formula & functional & differential adsorption energy ΔE_diff of the last O adatoms [eV] & average oxygen chemisorption energy [eV] \\
\hline
oxygen on a monolayer of Pd on Au(111), after 100 L of O2 at 300 K & the mean of r2SCAN and BEEF-vdW & -1.25 & -1.33 \\
oxygen adlayer formed by exposing Rh(111) to 4.6 langmuirs of O₂ at 450 K & BEEF-vdW (VASP, hop ceiling: 5) & -1.69 & -1.72 \\
oxygen adlayer formed by exposing Ru(0001) to 1000 langmuirs of O₂ at 224 K & BEEF-vdW (VASP) & -1.30 & -2.15 \\